Computed values

## VAu3 [P4/nmm], (100) surface, 9.3 Å film
r2SCAN results
density of states within about 0.2 eV of the Fermi energy: 0.433 states/eV per atom

## scandium manganese silicide (ScMnSi), film with its surfaces parallel to the (100) planes, thickness ≈ 8 Å, indices referred to the ordered cell
r2SCAN results
density of states within about 0.2 eV of the Fermi energy: 0.590 states/eV per atom
electron spin polarization in an energy window around EF: -11.79 %
maximum local spin moment: 3.643 μ_B

## V2Se3 [C2/m], sheet, 2 layers
r2SCAN+D3(BJ) results
remark: doubtful: the average over energy may be far from the value at the Fermi level itself, and can even change the other way
density of states within about 0.2 eV of the Fermi energy: 0.386 states/eV per atom

## orthorhombic ytterbium cerium selenide (YbCeSe3) [Cmcm], (110) surface, 11.4 Å slab
PBEsol results
remark: doubtful
density of states within about 0.2 eV of the Fermi energy: 4.561 states/eV per atom

## (110) tetragonal Mg-Ta-Ir compound MgTaIr2 surface [P4/mmm], 8.5 Å slab
LDA results
density of states within about 0.2 eV of the Fermi energy: 0.597 states/eV per atom

## BaIrRhB2 [I-4m2], (100) surface, 7.8 Å film
HSE12s results
density of states within about 0.2 eV of the Fermi energy: 0.260 states/eV per atom

## LaYAu4, (101) film, about 10 Å thick
PBEsol results
remark: doubtful
density of states within about 0.2 eV of the Fermi energy: 0.490 states/eV per atom

## (010) orthorhombic Ti-V-Rh compound Ti6VRh5 surface [Cmmm], 19.3 Å slab
HSE06 results
density of states within about 0.2 eV of the Fermi energy: 0.488 states/eV per atom